Relaxed structures from a DFT study of these cases, among others:
- the reaction YBr* + F* + HBr(g) → YBr2* + HF(g) at a top Y atom (originally bonded to 8 F) on YF3(010)
- the reaction YBr2* + F* → Y vacancy + YFBr2(g) at a top Y atom (originally bonded to 8 F) on YF3(010)
- the reaction Y* + 3 F* → Y vacancy + YF3(g) at a top Y atom (originally bonded to 8 F) on YF3(010)
- the reaction Y* + 3 F* + 2 HBr(g) → Y vacancy + YFBr2(g) + 2 HF(g) at a top Y atom (originally bonded to 8 F) on YF3(010)
- the etch reaction YF3(s) + 2 HBr(g) → YFBr2(g) + 2 HF(g) of bulk YF3 (Pnma)
- the reaction YBr* + F* + SiBr4(g) → YBr2* + SiFBr3(g) at a top Y atom (originally bonded to 8 F) on YF3(010)
- the reaction Y* + 3 F* + 2 SiBr4(g) → Y vacancy + YFBr2(g) + 2 SiFBr3(g) at a top Y atom (originally bonded to 8 F) on YF3(010)
- a top Y atom (originally bonded to 8 F) carrying 1 Br (the surface has 1 F fewer) on YF3(010)

They can include metastable forms and reference structures, such as a clean host or a free molecule. Learned potentials proposed many of the starting structures, and made any amorphous part.

A slab (2 Br, 106 F and 36 Y atoms), relaxed in r2SCAN+rVV10 with the first 36 atoms held:
144
Lattice="13.0249 0 0 4.3416 12.7437 0 0 0 30" pbc="T T F"
F 1.567 1.014 6
F 5.909 1.014 6
F 10.25 1.014 6
F 4.946 4.2 6
F 9.287 4.2 6
F 13.629 4.2 6
F 5.909 7.386 6
F 10.25 7.386 6
F 14.592 7.386 6
F 4.946 10.572 6
F 9.287 10.572 6
F 13.629 10.572 6
F 3.89 0.137 7.216
F 8.231 0.137 7.216
F 12.573 0.137 7.216
F 2.623 3.323 7.216
F 6.965 3.323 7.216
F 11.306 3.323 7.216
F 3.889 6.509 7.216
F 8.231 6.509 7.216
F 12.573 6.509 7.216
F 6.965 9.695 7.216
F 11.306 9.695 7.216
F 15.648 9.695 7.216
Y 4.694 2.387 7.258
Y 9.035 2.386 7.258
Y 13.377 2.387 7.258
Y 6.161 5.572 7.258
Y 10.502 5.572 7.258
Y 14.844 5.572 7.258
Y 4.694 8.758 7.258
Y 9.035 8.758 7.258
Y 13.377 8.758 7.258
Y 6.161 11.944 7.258
Y 10.502 11.944 7.258
Y 14.844 11.944 7.258
F 1.624 1.063 8.571
F 5.96 1.061 8.569
F 10.299 1.055 8.569
F 4.896 4.246 8.572
F 9.24 4.245 8.576
F 13.581 4.242 8.576
F 5.959 7.425 8.573
F 10.301 7.424 8.58
F 14.639 7.427 8.573
F 4.9 10.611 8.572
F 9.234 10.614 8.569
F 13.569 10.613 8.571
F 12.498 2.141 9.382
F 3.825 2.151 9.401
F 8.16 2.15 9.391
F 2.696 5.334 9.393
F 7.04 5.329 9.401
F 11.386 5.326 9.396
F 3.822 8.512 9.385
F 8.159 8.51 9.384
F 12.496 8.504 9.396
F 7.036 11.704 9.381
F 11.361 11.698 9.389
F 15.72 11.692 9.378
Y 2.463 0.835 10.683
Y 6.799 0.842 10.679
Y 11.138 0.814 10.676
F 10.48 3.033 10.697
F 1.789 3.05 10.689
F 6.136 3.061 10.694
Y 4.057 4.031 10.689
Y 8.406 4.024 10.697
Y 12.741 4.002 10.692
F 4.718 6.235 10.699
F 9.069 6.236 10.697
F 13.402 6.219 10.716
Y 6.805 7.204 10.688
Y 11.142 7.191 10.709
Y 15.481 7.218 10.684
F 6.154 9.416 10.689
F 10.472 9.409 10.7
F 14.818 9.42 10.67
Y 4.058 10.389 10.683
Y 8.387 10.391 10.671
Y 12.723 10.385 10.686
F 4.722 12.596 10.672
F 9.046 12.622 10.686
F 13.393 12.595 10.666
F 12.525 2.093 11.948
F 8.165 2.144 11.971
F 3.79 2.181 12.003
F 2.661 5.325 11.974
F 7.053 5.343 11.997
F 11.363 5.278 11.963
F 3.847 8.513 11.963
F 8.208 8.491 11.966
F 12.493 8.503 11.973
F 7.02 11.693 11.957
F 11.36 11.724 11.967
F 15.715 11.675 11.963
F 1.632 1.034 12.8
F 10.278 1.002 12.776
F 5.949 1.107 12.788
F 4.889 4.279 12.814
F 9.215 4.26 12.825
F 5.991 7.432 12.814
F 14.69 7.498 12.795
F 4.898 10.607 12.798
F 9.187 10.647 12.774
F 13.565 10.591 12.792
F 13.554 4.183 12.886
F 10.347 7.37 12.916
F 12.669 6.477 13.93
F 11.251 3.189 13.99
F 11.253 9.784 14.033
F 12.568 0.093 14.129
F 3.889 0.169 14.125
Y 9.021 2.348 14.101
Y 13.333 2.271 14.097
Y 4.669 2.43 14.126
Y 10.637 5.434 14.143
Y 6.218 5.587 14.136
Y 14.859 5.626 14.081
F 3.886 6.531 14.14
Y 13.293 8.741 14.137
Y 4.679 8.752 14.114
Y 9.037 8.793 14.088
F 6.974 9.674 14.121
Y 6.195 11.903 14.108
Y 14.826 11.905 14.106
Y 10.467 11.987 14.09
F 8.204 0.135 14.154
F 6.97 3.343 14.161
F 15.657 9.718 14.179
F 2.552 3.359 14.251
F 8.314 6.55 14.279
F 10.255 0.979 15.35
F 9.236 10.624 15.331
F 1.564 0.953 15.36
F 5.887 1.06 15.362
F 9.355 4.125 15.377
F 4.956 4.24 15.371
F 5.901 7.388 15.376
F 14.567 7.408 15.353
F 4.985 10.55 15.374
F 13.58 10.558 15.359
Br 13.195 4.309 16.122
Br 10.71 7.541 16.126

A slab (2 Br, 106 F and 36 Y atoms), relaxed in r2SCAN+rVV10 with the first 36 atoms held:
144
Lattice="13.0249 0 0 4.3416 12.7437 0 0 0 30" pbc="T T F"
F 1.567 1.014 6
F 5.909 1.014 6
F 10.25 1.014 6
F 4.946 4.2 6
F 9.287 4.2 6
F 13.629 4.2 6
F 5.909 7.386 6
F 10.25 7.386 6
F 14.592 7.386 6
F 4.946 10.572 6
F 9.287 10.572 6
F 13.629 10.572 6
F 3.89 0.137 7.216
F 8.231 0.137 7.216
F 12.573 0.137 7.216
F 2.623 3.323 7.216
F 6.965 3.323 7.216
F 11.306 3.323 7.216
F 3.889 6.509 7.216
F 8.231 6.509 7.216
F 12.573 6.509 7.216
F 6.965 9.695 7.216
F 11.306 9.695 7.216
F 15.648 9.695 7.216
Y 4.694 2.387 7.258
Y 9.035 2.386 7.258
Y 13.377 2.387 7.258
Y 6.161 5.572 7.258
Y 10.502 5.572 7.258
Y 14.844 5.572 7.258
Y 4.694 8.758 7.258
Y 9.035 8.758 7.258
Y 13.377 8.758 7.258
Y 6.161 11.944 7.258
Y 10.502 11.944 7.258
Y 14.844 11.944 7.258
F 1.622 1.064 8.57
F 5.961 1.06 8.565
F 10.301 1.056 8.573
F 4.899 4.248 8.573
F 9.238 4.244 8.58
F 13.578 4.241 8.57
F 5.963 7.423 8.574
F 10.3 7.426 8.576
F 14.637 7.426 8.577
F 4.898 10.609 8.572
F 9.229 10.615 8.567
F 13.576 10.612 8.573
F 8.156 2.149 9.384
F 12.498 2.138 9.393
F 3.829 2.154 9.395
F 2.693 5.336 9.397
F 7.046 5.325 9.408
F 11.383 5.328 9.386
F 3.822 8.509 9.39
F 8.159 8.507 9.385
F 12.497 8.51 9.39
F 7.023 11.705 9.382
F 11.371 11.692 9.381
F 15.725 11.695 9.384
Y 2.46 0.847 10.684
Y 6.799 0.829 10.664
Y 11.142 0.816 10.687
F 1.789 3.048 10.672
F 10.466 3.036 10.694
F 6.15 3.061 10.703
Y 4.063 4.039 10.693
Y 8.404 4.011 10.703
Y 12.737 4.005 10.679
F 4.729 6.237 10.688
F 9.077 6.228 10.71
F 13.386 6.225 10.711
Y 6.807 7.197 10.693
Y 11.148 7.201 10.688
Y 15.476 7.216 10.699
F 6.151 9.414 10.693
F 10.469 9.411 10.694
F 14.826 9.419 10.674
Y 4.058 10.384 10.685
Y 8.375 10.396 10.662
Y 12.734 10.384 10.693
F 4.712 12.611 10.686
F 9.043 12.614 10.665
F 13.405 12.589 10.67
F 8.19 2.103 11.95
F 12.47 2.137 11.994
F 3.811 2.181 11.981
F 2.682 5.341 11.978
F 7.085 5.333 12.009
F 11.319 5.274 11.952
F 3.846 8.504 11.973
F 8.202 8.502 11.961
F 12.507 8.495 11.966
F 7.005 11.714 11.96
F 11.369 11.71 11.953
F 15.715 11.671 11.968
F 10.303 1.002 12.806
F 1.613 1.082 12.797
F 5.941 1.064 12.757
F 13.58 4.2 12.786
F 4.894 4.313 12.813
F 5.995 7.4 12.819
F 14.664 7.471 12.819
F 4.886 10.608 12.801
F 13.585 10.567 12.802
F 9.176 10.669 12.758
F 9.201 4.2 12.919
F 10.379 7.429 12.882
F 6.918 3.244 14.012
F 12.635 6.393 13.966
F 11.252 9.806 14.001
F 8.207 0.093 14.127
F 12.58 0.112 14.142
F 3.875 0.179 14.135
Y 8.969 2.249 14.104
Y 4.701 2.424 14.097
Y 13.356 2.378 14.124
Y 10.583 5.522 14.089
Y 14.851 5.574 14.105
Y 4.706 8.735 14.119
Y 9.031 8.835 14.069
F 6.97 9.7 14.111
Y 14.869 11.862 14.114
Y 6.152 11.952 14.104
Y 10.461 11.981 14.079
F 2.633 3.346 14.185
F 11.232 3.307 14.215
Y 6.27 5.553 14.165
F 3.881 6.539 14.206
F 8.374 6.612 14.182
Y 13.275 8.712 14.152
F 15.676 9.677 14.201
F 5.926 1.048 15.341
F 13.586 4.199 15.346
F 9.241 10.632 15.334
F 10.234 0.922 15.358
F 1.548 1.017 15.369
F 5.021 4.21 15.38
F 14.497 7.345 15.384
F 5.973 7.379 15.366
F 13.595 10.528 15.361
F 4.98 10.56 15.37
Br 10.785 7.612 16.089
Br 8.923 4.256 16.151

A molecule (2 Br, 1 F and 1 Y atoms), relaxed in r2SCAN+rVV10:
4
pbc="F F F"
Y 0.02 0.082 0.098
F 0.391 1.272 1.61
Br 1.357 0.434 -2.11
Br -1.768 -1.788 0.403
